PET-OMAD-S (machine-learned potential) predicts that HfGeSe (P4/nmm) has a shear modulus (Hill average) of 68.18 GPa, a Young's modulus (Hill average) of 170.4 GPa, an elastic constant C11 of 184.0 GPa, an elastic constant C12 of 89.07 GPa, an elastic constant C13 of 70.46 GPa and an elastic constant C33 of 193.1 GPa.

r2SCAN gives ordered In0.5Al0.5Se (C2/c) an energy of formation of -0.81 eV/atom.